{"compound": "bixbyite In2O3", "space_group": "Ia-3", "system": "Pb on In's site, C2-symmetric In site, charge +1, no free-carrier scattering", "method": "HSE06 (partly with r2SCAN force constants) + T-matrix and Boltzmann transport", "remark": "the same calculation in r2SCAN missed its lab check on dopants that give free carriers; the defect's scattering is probably a little low", "threshold defect concentration (lowering the lattice thermal conductivity at 300 K by 10%) [cm⁻³]": 1.5e+20}
{"compound": "Ga2O3 in the amorphous phase", "system": "O atom (bonded to 3 Ga; 3.39 Å from the defect) at an O vacancy (charge 0; the missing O was bonded to 3 Ga; nearest metals Ga at 1.6 Å, Ga at 1.8 Å, Ga at 2.1 Å, Ga at 3.1 Å and Ga at 3.3 Å)", "method": "r2SCAN", "remark": "such values missed their lab check; a learned potential made the glass", "quadrupole coupling C_Q of ¹⁷O [MHz]": 5.13, "field-gradient asymmetry η": 0.64}